Crystal & Symmetry & Method & Calculated bandgap [eV] \\
\hline
CdHg2Se3 & Cc & PBEsol & 0.00 \\